Simulation summary

Q: What does r2SCAN give for the (111) WMoTc2 surface (Fm-3m)?
A: The E_surf is 3.0 J/m2.

Q: What does r2SCAN+rVV10 give for the (10-10) ScBr3 surface (P6_3/mcm)?
A: The E_surf is 0.1 J/m2.

Q: What does r2SCAN give for the (010) FeSbTe surface (P2_1/c)?
A: The E_surf is 0.7 J/m2.

Q: What does r2SCAN+rVV10 give for the (210) LiSrBi surface (Pnma)?
A: The E_surf is 0.7 J/m2.